Calculated properties

VFe (Cmmm, orthorhombic); PBE+rVV10L (remark: doubtful: it includes the strain energy of another functional's geometry); enthalpy of formation -0.12 eV/atom
Nd2Co3Al5 (Ibam); DFT-PBE; enthalpy of formation -0.42 eV/atom
ordered Mo<sub>0.5</sub>W<sub>0.5</sub>Sb (P-3m1, trigonal); DFT-PBEsol (remark: doubtful: it includes the strain energy of another functional's geometry); enthalpy of formation 0.46 eV/atom
LiCr<sub>2</sub>Te<sub>2</sub>O<sub>10</sub> (C2/m, monoclinic); PBE+U; enthalpy of formation -1.59 eV/atom
EuPdSb (Pnma, orthorhombic); PBE+U; enthalpy of formation -0.92 eV/atom
FeCoPd (Imm2, orthorhombic); DFT-PBE (remark: doubtful: it includes the strain energy of another functional's geometry); enthalpy of formation 0.06 eV/atom
SrMnO3 (Pm-3m); DFT-PBEsol (remark: not the ground state); enthalpy of formation -2.35 eV/atom
Nb5C2N3 (R-3m); DFT-PBEsol; enthalpy of formation -1.00 eV/atom
SnTiTe<sub>4</sub> (P-3m1, trigonal); DFT-r2SCAN (remark: doubtful: it includes the strain energy of another functional's geometry); enthalpy of formation -0.44 eV/atom
Se<sub>2</sub>SiO<sub>6</sub> (P2<sub>1</sub>/c, monoclinic); SevenNet-l3i5 (machine-learned potential); enthalpy of formation -1.36 eV/atom
NbWMoC<sub>3</sub> (P-6m2, hexagonal), P-6m2-ordered, unlike-pair fraction 0%; DFT-PBE; enthalpy of formation -0.19 eV/atom
NbCrP<sub>8</sub> (C2, monoclinic); DFT-PBE (remark: doubtful: it includes the strain energy of another functional's geometry); enthalpy of formation -0.31 eV/atom
InBAlAs3 (Cm); DFT-PBEsol; enthalpy of formation -0.07 eV/atom
CaZn<sub>3</sub>O<sub>4</sub> (Pm, monoclinic); DFT-PBE; enthalpy of formation -1.74 eV/atom
InCu<sub>3</sub>O<sub>2</sub> (Pmma, orthorhombic); DFT-PBE; enthalpy of formation -0.39 eV/atom
La2HgSnO6 (P4/mmm); MACE-MPA-0 (machine-learned potential); enthalpy of formation -1.99 eV/atom
TmFe4P2 (P4_2/mnm, tetragonal); DFT-PBE; enthalpy of formation -0.71 eV/atom
ordered In<sub>0.5</sub>Ga<sub>0.5</sub>AlO<sub>3</sub> (R3, rhombohedral); WC; enthalpy of formation -2.51 eV/atom
NaBS2 (R3m); PET-OMAD-S (machine-learned potential); enthalpy of formation -0.34 eV/atom
Pb<sub>3</sub>Zr<sub>2</sub>TiO<sub>9</sub> (Amm2, orthorhombic); r²SCAN+rVV10; enthalpy of formation -2.70 eV/atom
MgTa11Si8 (P4/m); PET-OMat-S (machine-learned potential); enthalpy of formation -0.51 eV/atom
ordered Ga<sub>0.4</sub>Al<sub>0.6</sub>N (R3m, rhombohedral); DFT (LDA) (remark: doubtful: it includes the strain energy of another functional's geometry); enthalpy of formation -1.52 eV/atom
HfSnO<sub>4</sub> (R-3m, rhombohedral); DFT-PBEsol; enthalpy of formation -2.51 eV/atom
TbPrFe<sub>2</sub>Si<sub>4</sub> (Immm, orthorhombic); DFT-PBE; enthalpy of formation -0.47 eV/atom